Calculations on CsTi2W9Si22N44 (Pm) with r2SCAN yield a magnetization M of 0.01 μ_B/atom.

Calculations on CdScO2 (R-3m) with r2SCAN yield a density of 5.42 g/cc, an energy above the convex hull of competing phases of 213 meV per atom, an E_coh per atom of 5.21 eV per atom and an electronic density of states at the Fermi level N(EF) of 0.28 per eV per atom.